First-principles data

Crystal & System & Theory & Remark & Result \\
\hline
amorphous SiO2 with a methylated surface, used as a model of SiOCH, having 2.8 Si-CH3 and 1.4 OH per square nanometer & reaction [CH3O3S]* + Ru(EtCp)2 → EtCp* + [CH3O3S]Ru(EtCp) (Ru(EtCp)2 = bis(ethylcyclopentadienyl)ruthenium) at a full inhibitor layer of methanesulfonic acid (bound by MeSO3H + OH* → CH3SO3* + H2O; 0.7 per nm²), 1.45 nm² surface unit cell, gas-phase pressure of 10 Pa & transition-state theory on r2SCAN+rVV10 & not checked against measurements; a higher saddle may lie on the way; from a constrained structure, not a true saddle; one patch of a glass that a learned potential made; the slab may have a lower form; with estimated vibrations & lg(r_net / s⁻¹) per site, competing pathways excluded, T = 150 °C -41.3; lg(r_net / s⁻¹) per site, competing pathways excluded, T = 250 °C -33.6; lg(r_net / s⁻¹) per site, competing pathways excluded, T = 350 °C -28.4 \\
a-Al2O3 (7.2 OH/nm²) & reaction O-H* + MoO2Cl2 → O-MoO2Cl* + HCl at a full inhibitor layer of butylphosphonic acid (bound by BuPO3H2 + OH* → PC4H10O3* + H2O; 5.4 per nm²), 1.11 nm² surface unit cell, gas-phase pressure of 10 Pa & transition-state theory on ωB97M-V//r2SCAN+rVV10 & not checked against measurements; from a constrained structure, not a true saddle; one patch of a glass that a learned potential made; the final products' energy is unknown; the reference layer relaxed to a lower form; the slab has a lower form; with estimated vibrations & lg(r_net / s⁻¹) per site, competing pathways excluded, T = 250 °C -47.7; lg(r_net / s⁻¹) per site, competing pathways excluded, T = 400 °C -37.1; lg(r_net / s⁻¹) per site, competing pathways excluded, T = 550 °C -30.3 \\